Calculated properties

InGaZnO<sub>4</sub> in a low-density amorphous state at 4.75 g/cm³, O atom (neighbours Ga at 1.81 Å (which has 4 O), In at 2.04 Å (4 O), Zn at 2.40 Å (5 O); 3.43 Å from the defect) at an O vacancy (charge 0; the missing O was bonded to 1 In and 2 Zn; nearest metals In at 2.0 Å, Zn at 2.2 Å, Zn at 2.6 Å, Ga at 3.1 Å and Ga at 3.3 Å), 1 eV broadening, energy scale calibrated to ZnO's measured peak
functional: LAK with a full core hole on r2SCAN geometries
remark: not checked against measurements; a learned potential made the glass; includes a lasting rearrangement of the glass
σ<sub>abs</sub> at the only O K-edge peak: 1.00 Mb